{"formula": "trigonal Li2Mg7", "sg": "#162", "xc": "r2SCAN", "volume per atom [Å³ per atom]": 21.5}
{"formula": "rhombohedral As2Te3", "xc": "r2SCAN+D4", "ΔHf [eV/atom]": 0.01, "measured": "As2Te3 (monoclinic, C2/m): formation enthalpy -37.7 kJ/mol (298.15 K)"}